{"compound": "christelite (Cu2Zn3(SO4)2(OH)6·4H2O)", "method": "r2SCAN+U", "volume [Å³ per atom]": 9.2}